First-principles data

GGA-PBEsol predicts that GaAl₄PN₄ [P1] has a shear modulus (Hill average) of 90.58 GPa, a Young's modulus (Hill average) of 229.5 GPa, a highest zone-centre vibration of the computed cell of 671.2 cm⁻¹, an energy of mixing from GaAl4P5 and GaAl4N5 in the I-4 structure of 130.2 meV/atom, a Poisson's ratio (Hill average) of 0.267 and a Vickers hardness (empirical estimate) of 13.68 GPa. PET-OMAD-S (machine-learned potential) predicts that Mg₄GeSe₅ [I4/m] has a shear modulus (Hill average) of 39.26 GPa, a Young's modulus (Hill average) of 97.12 GPa, a Poisson's ratio (Hill average) of 0.237, a longitudinal speed of sound in a polycrystal of 4.995 km/s, a transverse speed of sound in a polycrystal of 2.933 km/s and an elastic Debye temperature of 353.4 K. PET-MAD-S 1.6+D3(BJ) (machine-learned potential) gives Ba2HFCl2 [P-4m2] a shear modulus (Hill average) of 19.53 GPa, a Young's modulus (Hill average) of 50.68 GPa, an elastic constant C11 of 76.62 GPa, an elastic constant C12 of 18.85 GPa, an elastic constant C13 of 33.44 GPa and an elastic constant C33 of 52.11 GPa. PET-OMAD-S (machine-learned potential) predicts that InAl₄N₃As₂ [I-4m2] has a shear modulus (Hill average) of 53.33 GPa, a Young's modulus (Hill average) of 139.6 GPa, an elastic constant C11 of 183.7 GPa, an elastic constant C12 of 89.25 GPa, an elastic constant C13 of 102.2 GPa and an elastic constant C33 of 145.3 GPa.